Calculated properties

compound  system  functional  remark  log10 of the rate constant of the reaction from the adsorbed state in s⁻¹ (250 °C)
amorphous HfO₂ with 6.7×10¹⁴ OH/cm²  reaction O-H* + Hf(OiPr)4 → O-Hf(OiPr)3* + iPrOH (Hf(OiPr)4 = tetraisopropoxohafnium) at a full inhibitor layer of aniline (bound by aniline + OH* → C6H6N* + H2O; 4.2 per nm²), less one molecule per cell,, 1.19 nm² periodic slab, gas held at 10 Pa  transition-state theory on rev-vdW-DF2//r²SCAN+rVV10  not checked against measurements; crowded by its periodic images; from a constrained structure, not a true saddle; one patch of a glass that a learned potential made; the true top may be higher; with estimated vibrations  1.1